CsRuS2 [C2/m] was studied in r²SCAN+rVV10, where its electron density of states mass equals 7.5 m_e, its effective density of conduction states at 300 K equals 5.1e+20 per cm³, its distance to the next conduction band of its spin equals 0.44 eV, its hole mass equals 3.6 m_e, its hole density of states mass equals 7.3 m_e and its effective density of valence states at 300 K equals 4.9e+20 per cm³.
Within DFT-r2SCAN, Rb3BiSb2O6 [No. 164] is found to have an electron density of states mass of 0.79 m_e, an effective density of conduction states at 300 K of 1.8e+19 per cm³, a distance to the next conduction band of 0.00 eV, a hole mass of 0.40 m_e, a hole density of states mass of 0.39 m_e and an effective density of valence states at 300 K of 6e+18 per cm³.
RbAuUSeS2 [No. 63] was studied in r²SCAN+rVV10, where its electron density of states mass equals 5.1 m_e, its effective density of conduction states at 300 K equals 2.9e+20 per cm³, its distance to the next conduction band of its spin equals 0.14 eV, its hole mass equals 3.5 m_e, its hole density of states mass equals 4.9 m_e and its effective density of valence states at 300 K equals 2.7e+20 per cm³.
Within DFT-r2SCAN, Na3NpO4(O2) [No. 14] is found to have an electron density of states mass of 40 m_e, an effective density of conduction states at 300 K of 6.4e+21 per cm³, a distance to the next conduction band of 0.00 eV, a hole mass of 3.0 m_e, a hole density of states mass of 5.2 m_e and an effective density of valence states at 300 K of 2.9e+20 per cm³.
Within r²SCAN+rVV10, CsHgBr2 (cesium mercury bromide) [No. 121] is found to have an electron density of states mass of 0.36 m_e, an effective density of conduction states at 300 K of 5.3e+18 per cm³, a distance to the next conduction band of 2.87 eV, a hole mass of 0.37 m_e, a hole density of states mass of 0.40 m_e and an effective density of valence states at 300 K of 6.5e+18 per cm³.
Hg2SnCl2 (mercury tin chloride) [No. 166] was studied in r²SCAN+rVV10, where its electron density of states mass equals 0.35 m_e, its effective density of conduction states at 300 K equals 5.3e+18 per cm³, its distance to the next conduction band equals 1.83 eV, its hole mass equals 0.83 m_e, its hole density of states mass equals 1.4 m_e and its effective density of valence states at 300 K equals 4.2e+19 per cm³.
Within DFT-r2SCAN, magnesium iodate [No. 4] is found to have an electron density of states mass of 2.2 m_e, an effective density of conduction states at 300 K of 8.1e+19 per cm³, a distance to the next conduction band of 0.23 eV, a hole mass of 5.7 m_e, a hole density of states mass of 7.8 m_e and an effective density of valence states at 300 K of 5.5e+20 per cm³.
Within r²SCAN+U, NaPbCrF6 (sodium lead chromium fluoride) [No. 163] is found to have an electron density of states mass of 4.3 m_e, an effective density of conduction states at 300 K of 2.2e+20 per cm³, a distance to the next conduction band of its spin of 0.07 eV, a distance to the conduction bottom of the other spin of 0.81 eV, a hole mass of 3.2 m_e and a hole density of states mass of 3.0 m_e.
Within r²SCAN+rVV10, CsRbNaBP2 [C2/m] is found to have an electron density of states mass of 1.1 m_e, an effective density of conduction states at 300 K of 2.8e+19 per cm³, a distance to the next conduction band of 0.31 eV, a hole mass of 2.6 m_e, a hole density of states mass of 3.0 m_e and an effective density of valence states at 300 K of 1.3e+20 per cm³.
Ba2HfP2N6 [R-3m] was studied in DFT-r2SCAN, where its electron density of states mass equals 0.80 m_e, its effective density of conduction states at 300 K equals 1.8e+19 per cm³, its distance to the next conduction band equals 0.61 eV, its hole mass equals 0.79 m_e, its hole density of states mass equals 1.0 m_e and its effective density of valence states at 300 K equals 2.7e+19 per cm³.
Within r²SCAN+rVV10, CsCmTe2 [No. 194] is found to have an electron density of states mass of 0.83 m_e, an effective density of conduction states at 300 K of 1.9e+19 per cm³, a distance to the next conduction band of its spin of 0.00 eV, a hole mass of 0.76 m_e, a hole density of states mass of 1.9 m_e and an effective density of valence states at 300 K of 6.6e+19 per cm³.
Within DFT-r2SCAN, Rb3Mg2SnF9 (rubidium magnesium tin fluoride) [No. 164] is found to have an electron density of states mass of 10 m_e, an effective density of conduction states at 300 K of 8.1e+20 per cm³, a distance to the next conduction band of 0.20 eV, a hole mass of 5.1 m_e, a hole density of states mass of 11 m_e and an effective density of valence states at 300 K of 9.7e+20 per cm³.
Within DFT-r2SCAN, Cs3LaF7 (cesium lanthanum fluoride) [No. 8] is found to have an electron density of states mass of 21 m_e, an effective density of conduction states at 300 K of 2.4e+21 per cm³, a hole mass of 3.8 m_e, a hole density of states mass of 5.5 m_e, an effective density of valence states at 300 K of 3.2e+20 per cm³ and a distance to the next valence band of its spin of 0.05 eV.
Sr2UO2N2 [No. 139] was studied in DFT-r2SCAN, where its electron density of states mass equals 29 m_e, its effective density of conduction states at 300 K equals 3.8e+21 per cm³, its distance to the next conduction band equals 0.31 eV, its hole mass equals 0.49 m_e, its hole density of states mass equals 1.6 m_e and its effective density of valence states at 300 K equals 5.3e+19 per cm³.
Within r²SCAN+rVV10, KNa2AlP2 (potassium sodium aluminum phosphide) [No. 72] is found to have an electron density of states mass of 0.30 m_e, an effective density of conduction states at 300 K of 4.1e+18 per cm³, a distance to the next conduction band of 0.23 eV, a hole mass of 1.2 m_e, a hole density of states mass of 1.4 m_e and an effective density of valence states at 300 K of 4e+19 per cm³.
RbK3Na2Br6 (rubidium potassium sodium bromide) [No. 12] was studied in r²SCAN+rVV10, where its electron density of states mass equals 0.37 m_e, its effective density of conduction states at 300 K equals 5.6e+18 per cm³, its distance to the next conduction band equals 1.38 eV, its hole mass equals 3.8 m_e, its hole density of states mass equals 5.2 m_e and its effective density of valence states at 300 K equals 2.9e+20 per cm³.
Within r²SCAN+rVV10, K2TcI2Br4 [No. 12] is found to have an electron density of states mass of 3.7 m_e, an effective density of conduction states at 300 K of 1.8e+20 per cm³, a distance to the next conduction band of its spin of 0.00 eV, a hole mass of 4.9 m_e, a hole density of states mass of 8.8 m_e and an effective density of valence states at 300 K of 6.5e+20 per cm³.
SrFeSbO5 [No. 15] was studied in r²SCAN+U, where its electron density of states mass equals 2.9 m_e, its effective density of conduction states at 300 K equals 1.2e+20 per cm³, its distance to the next conduction band of its spin equals 0.14 eV, its hole mass equals 3.5 m_e, its hole density of states mass equals 3.4 m_e and its effective density of valence states at 300 K equals 1.6e+20 per cm³.
Within DFT-r2SCAN, TbHoSi2O7 [No. 5] is found to have an electron density of states mass of 0.52 m_e, an effective density of conduction states at 300 K of 9.5e+18 per cm³, a distance to the next conduction band of 1.04 eV, a hole mass of 3.1 m_e, a hole density of states mass of 4.1 m_e and an effective density of valence states at 300 K of 2.1e+20 per cm³.
Ba2As2Te5 [No. 4] was studied in r²SCAN+rVV10, where its electron density of states mass equals 0.79 m_e, its effective density of conduction states at 300 K equals 1.8e+19 per cm³, its distance to the next conduction band equals 0.00 eV, its hole mass equals 1.1 m_e, its hole density of states mass equals 2.0 m_e and its effective density of valence states at 300 K equals 6.9e+19 per cm³.
Cs2ZnHfS4 [Fddd] was studied in r²SCAN+rVV10, where its electron density of states mass equals 1.8 m_e, its effective density of conduction states at 300 K equals 6e+19 per cm³, its distance to the next conduction band equals 0.00 eV, its hole mass equals 2.3 m_e, its hole density of states mass equals 3.7 m_e and its effective density of valence states at 300 K equals 1.8e+20 per cm³.
Within r²SCAN+U, MgV8(PO4)12 [P1] is found to have an electron density of states mass of 8.3 m_e, an effective density of conduction states at 300 K of 6e+20 per cm³, a distance to the next conduction band of its spin of 0.00 eV, a distance to the conduction bottom of the other spin of 0.14 eV, a hole mass of 22 m_e and a hole density of states mass of 5.8 m_e.
Within r²SCAN+U+rVV10, K2WBr4F2 [No. 12] is found to have an electron density of states mass of 15 m_e, an effective density of conduction states at 300 K of 1.5e+21 per cm³, a distance to the next conduction band of its spin of 0.98 eV, a hole mass of 5.5 m_e, a hole density of states mass of 5.1 m_e and an effective density of valence states at 300 K of 2.9e+20 per cm³.
C18H6S3 [No. 4] was studied in r²SCAN+rVV10, where its electron density of states mass equals 7.0 m_e, its effective density of conduction states at 300 K equals 4.7e+20 per cm³, its distance to the next conduction band equals 0.00 eV, its hole mass equals 3.4 m_e, its hole density of states mass equals 3.2 m_e and its effective density of valence states at 300 K equals 1.4e+20 per cm³.
Ca2(Se2O5)(SeO3) [P-1] was studied in DFT-r2SCAN, where its electron density of states mass equals 4.6 m_e, its effective density of conduction states at 300 K equals 2.5e+20 per cm³, its distance to the next conduction band equals 0.50 eV, its hole mass equals 7.0 m_e, its hole density of states mass equals 9.5 m_e and its effective density of valence states at 300 K equals 7.4e+20 per cm³.
Ca2InGaS5 (calcium indium gallium sulfide) [No. 36] was studied in DFT-r2SCAN, where its electron density of states mass equals 0.59 m_e, its effective density of conduction states at 300 K equals 1.2e+19 per cm³, its distance to the next conduction band equals 0.30 eV, its hole mass equals 1.9 m_e, its hole density of states mass equals 4.1 m_e and its effective density of valence states at 300 K equals 2.1e+20 per cm³.
Within r²SCAN+rVV10, Cs2TeS3 [No. 14] is found to have an electron density of states mass of 4.4 m_e, an effective density of conduction states at 300 K of 2.3e+20 per cm³, a distance to the next conduction band of 0.00 eV, a hole mass of 6.7 m_e, a hole density of states mass of 4.9 m_e and an effective density of valence states at 300 K of 2.7e+20 per cm³.
Within r²SCAN+rVV10, C6H8Cl2O4Pb2 [No. 14] is found to have an electron density of states mass of 1.9 m_e, an effective density of conduction states at 300 K of 6.4e+19 per cm³, a distance to the next conduction band of 0.00 eV, a hole mass of 1.6 m_e, a hole density of states mass of 3.4 m_e and an effective density of valence states at 300 K of 1.6e+20 per cm³.
Ca3Mn2O7 (calcium manganese oxide) [No. 139] was studied in r²SCAN+U, where its electron density of states mass equals 1.6 m_e, its effective density of conduction states at 300 K equals 5.2e+19 per cm³, its distance to the next conduction band of its spin equals 0.00 eV, its hole mass equals 1.7 m_e, its hole density of states mass equals 2.9 m_e and its effective density of valence states at 300 K equals 1.3e+20 per cm³.
LiY4AgO8 (lithium yttrium silver oxide) [No. 65] was studied in DFT-r2SCAN, where its electron density of states mass equals 3.6 m_e, its effective density of conduction states at 300 K equals 1.7e+20 per cm³, its distance to the next conduction band equals 3.91 eV, its hole mass equals 1.6 m_e, its hole density of states mass equals 4.9 m_e and its effective density of valence states at 300 K equals 2.7e+20 per cm³.
Within DFT-r2SCAN, K2Li2P2O7 [C2/c] is found to have an electron density of states mass of 0.57 m_e, an effective density of conduction states at 300 K of 1.1e+19 per cm³, a distance to the next conduction band of 0.68 eV, a hole mass of 6.1 m_e, a hole density of states mass of 5.7 m_e and an effective density of valence states at 300 K of 3.5e+20 per cm³.
Hg5At2 [No. 12] was studied in r²SCAN+rVV10, where its electron density of states mass equals 0.27 m_e, its effective density of conduction states at 300 K equals 3.5e+18 per cm³, its distance to the next conduction band equals 0.49 eV, its hole mass equals 0.52 m_e, its hole density of states mass equals 1.3 m_e and its effective density of valence states at 300 K equals 3.8e+19 per cm³.